First-principles data

compound	space group	method	result
Sr-Mg-Cu compound Sr2Mg2Cu	C2/c	DFT-r2SCAN	Sr 4d contribution to N(E_F) in states per eV per Sr atom 0.96; Cu 3d contribution to N(E_F) in states per eV per Cu atom 0.062
Nb-Ni-Ru compound NbNiRu	Amm2	DFT-r2SCAN	Nb 4d contribution to N(E_F) in states per eV per Nb atom 0.50; Ni 3d contribution to N(E_F) in states per eV per Ni atom 0.59; Ru 4d contribution to N(E_F) in states per eV per Ru atom 0.52
Ca-Co-Ga compound CaCo2Ga	Pmma	DFT-r2SCAN	Ca 3d contribution to N(E_F) in states per eV per Ca atom 0.24; Co 3d contribution to N(E_F) in states per eV per Co atom 0.45; Ga 4s contribution to N(E_F) in states per eV per Ga atom 0.039; Ga 4p contribution to N(E_F) in states per eV per Ga atom 0.43
La-Ag-Zn-In compound LaAgZnIn	F-43m	DFT-r2SCAN	La 5d contribution to N(E_F) in states per eV per La atom 0.57; La 4f contribution to N(E_F) in states per eV per La atom 0.17; Ag 4d contribution to N(E_F) in states per eV per Ag atom 0.034; Zn 3d contribution to N(E_F) in states per eV per Zn atom 0.007; In 5s contribution to N(E_F) in states per eV per In atom 0.10; In 5p contribution to N(E_F) in states per eV per In atom 0.35
Ru-Cu-Zn-Ga compound RuCuZnGa	F-43m	DFT-r2SCAN	Ru 4d contribution to N(E_F) in states per eV per Ru atom 0.79; Cu 3d contribution to N(E_F) in states per eV per Cu atom 0.13; Zn 3d contribution to N(E_F) in states per eV per Zn atom 0.015; Ga 4s contribution to N(E_F) in states per eV per Ga atom 0.037; Ga 4p contribution to N(E_F) in states per eV per Ga atom 0.32
Y4InCBi	Cmcm	DFT-r2SCAN	Y 4d contribution to N(E_F) in states per eV per Y atom 0.15; In 5s contribution to N(E_F) in states per eV per In atom 0.006; In 5p contribution to N(E_F) in states per eV per In atom 0.11; C 2p contribution to N(E_F) in states per eV per C atom 0.014; Bi 6s contribution to N(E_F) in states per eV per Bi atom 0.004; Bi 6p contribution to N(E_F) in states per eV per Bi atom 0.015
magnesium platinum phosphide MgPt5P	P4/mmm	DFT-r2SCAN	Pt 5d contribution to N(E_F) in states per eV per Pt atom 0.44; P 3p contribution to N(E_F) in states per eV per P atom 0.13
radium calcium osmium oxide Ra2CaOsO6	Fm-3m	DFT-r2SCAN	Ra 6d contribution to N(E_F) in states per eV per Ra atom 0.10; Ca 3d contribution to N(E_F) in states per eV per Ca atom 0.080; Os 5d contribution to N(E_F) in states per eV per Os atom 2.44; O 2p contribution to N(E_F) in states per eV per O atom 0.41